{"compound": "GaInPAs", "space_group": "R3m", "system": "under biaxial strain of +1% in the (0001) plane", "method": "GGA-PBEsol", "out-of-plane strain normal to (0001) [%]": -0.531}
{"compound": "Sn3ZrSe8", "space_group": "R-3m", "method": "PET-OMat-S (machine-learned potential)", "remark": "without LO-TO splitting", "highest phonon wavenumber at q = 0 (without LO–TO splitting) [1/cm]": 221}
{"compound": "RuCoPtSi6", "space_group": "P3m1", "method": "GGA-PBE", "density of states N(E) averaged over approximately EF ± 0.2 eV [states/eV per atom]": 0.361}
{"compound": "NiPtFe6", "space_group": "P4/mmm", "system": "under biaxial strain of -1.5% in the (110) plane", "method": "GGA-PBEsol", "theoretical band gap [eV]": 0.00}
{"compound": "Ba3P6N8O6", "space_group": "P-3", "system": "+4.5% shear, axes [1-100] and [11-20]", "method": "GGA-PBEsol", "E_strain [meV/atom]": 6.213, "shear component of the stress tensor [GPa]": 3.408}
{"compound": "SiGe", "space_group": "Cm", "method": "optB88-vdW", "remark": "doubtful: it includes the strain energy of another functional's geometry", "formation energy [eV atom⁻¹]": 0.04}
{"compound": "TaNbSSe3", "space_group": "P3m1", "method": "PBE+rVV10L", "remark": "doubtful", "density of states N(E) averaged over approximately EF ± 0.4 eV [states/eV per atom]": 0.675}
{"compound": "HfMgK2O4", "space_group": "C2/m", "method": "GGA-PBEsol", "shortest K nearest-neighbour distance [Å]": 2.664, "maximum distance from K to its first-shell neighbors [Å]": 2.689}